Simulation summary

## Nb2VW2Mo4 (C2/m)
r2SCAN meta-GGA results
theoretical band gap with spin-orbit coupling: 0.00 eV

## monoclinic BiSb2 (Cm)
HSE06 hybrid DFT results
theoretical band gap with spin-orbit coupling: 0.00 eV

## orthorhombic Y3SnS6 (Cmc2_1)
r2SCAN meta-GGA results
theoretical band gap with spin-orbit coupling: 0.00 eV

## hexagonal Cs4RbTlBi2 (P-6m2)
HSE06 hybrid DFT results
theoretical band gap with spin-orbit coupling: 0.13 eV

## tetragonal Y8Sn5Bi (I-4)
r2SCAN meta-GGA results
theoretical band gap with spin-orbit coupling: 0.00 eV

## Cs3Pu2Cl7 (I4/mmm)
r²SCAN+rVV10 results
theoretical band gap with spin-orbit coupling: 0.00 eV

## ScHfPd6 (P4/mmm)
r2SCAN meta-GGA results
theoretical band gap with spin-orbit coupling: 0.00 eV

## monoclinic Ba8RhIr2 (C2/m)
r²SCAN+rVV10 results
theoretical band gap with spin-orbit coupling: 0.00 eV

## orthorhombic ScTaNi2Pt4 (Pmm2)
r2SCAN meta-GGA results
theoretical band gap with spin-orbit coupling: 0.00 eV

## tetragonal Ca2Lu2Sn2O (I4/mmm)
r2SCAN meta-GGA results
theoretical band gap with spin-orbit coupling: 0.00 eV

## monoclinic Ca3AuSn3 (C2/m)
r2SCAN meta-GGA results
theoretical band gap with spin-orbit coupling: 0.00 eV

## orthorhombic W2B3 (Imm2)
r2SCAN meta-GGA results
theoretical band gap with spin-orbit coupling: 0.00 eV

## Pt3CuAl (Cmcm)
r2SCAN meta-GGA results
theoretical band gap with spin-orbit coupling: 0.00 eV

## ThRh2Ge2 (I4/mmm)
r2SCAN meta-GGA results
theoretical band gap with spin-orbit coupling: 0.00 eV

## orthorhombic In8GaSn2 (Immm)
r2SCAN meta-GGA results
theoretical band gap with spin-orbit coupling: 0.00 eV

## trigonal KNpMoO6 (P-31c)
r2SCAN meta-GGA results
theoretical band gap with spin-orbit coupling: 0.00 eV

## orthorhombic CaBi5 (Cmmm)
r²SCAN+rVV10 results
theoretical band gap with spin-orbit coupling: 0.00 eV

## tetragonal Hf4VZn3 (P4/mmm)
r2SCAN meta-GGA results
theoretical band gap with spin-orbit coupling: 0.00 eV

## tetragonal FrLi2Te2 (P4/nmm)
HSE06 hybrid DFT results
theoretical band gap with spin-orbit coupling: 0.00 eV

## tetragonal CaScTiIr2 (I-4m2)
r2SCAN meta-GGA results
theoretical band gap with spin-orbit coupling: 0.00 eV

## Hg2PaF6 (P-31m)
r2SCAN meta-GGA results
theoretical band gap with spin-orbit coupling: 0.00 eV

## Hf2NiRhCu2Al2 (P-4m2)
r2SCAN meta-GGA results
theoretical band gap with spin-orbit coupling: 0.00 eV

## tetragonal ThRhGeH (P4/nmm)
HSE06 hybrid DFT results
theoretical band gap with spin-orbit coupling: 0.00 eV

## orthorhombic YScSb2 (Pmmn)
HSE06 hybrid DFT results
theoretical band gap with spin-orbit coupling: 0.00 eV

## tetragonal Mg5ZnSn4 (P4/mmm)
r2SCAN meta-GGA results
theoretical band gap with spin-orbit coupling: 0.00 eV

## YPdCuSn (F-43m)
r2SCAN meta-GGA results
theoretical band gap with spin-orbit coupling: 0.00 eV

## CaLa5Sn3 (P63/mcm)
r2SCAN meta-GGA results
theoretical band gap with spin-orbit coupling: 0.00 eV

## monoclinic LaY2ScSb4 (P2/m)
HSE06 hybrid DFT results
theoretical band gap with spin-orbit coupling: 0.00 eV

## hexagonal LaAlBi2 (P6/mmm)
HSE06 hybrid DFT results
theoretical band gap with spin-orbit coupling: 0.00 eV

## Cs3Rb2US6 (C2/m)
r²SCAN+rVV10 results
theoretical band gap with spin-orbit coupling: 0.00 eV

## Ti2TaSn (Cmcm)
r2SCAN meta-GGA results
theoretical band gap with spin-orbit coupling: 0.00 eV

## cubic PdPtZnIn (F-43m)
r2SCAN meta-GGA results
theoretical band gap with spin-orbit coupling: 0.00 eV